Compound & Space group & Method & Remark & Alloy formation enthalpy from the Pnma parent compounds Sc$_2$O$_3$ and In$_2$O$_3$ [meV atom⁻¹] \\
\hline
ScIn$_3$O$_6$ & Pmn2$_1$ & r²SCAN & doubtful: the cell and its end members may not have kept one structure & 0.247 \\